Calculated properties

GaAs, (B(Ga)–Te(As)) defect complex, trigonal C_3v center, charge q = +1 by RPBE at r²SCAN's lattice -> average distance between the defect B and its 3 neighbouring As atoms in a supercell of 64 lattice sites sampled at a single k-point 2.138 Å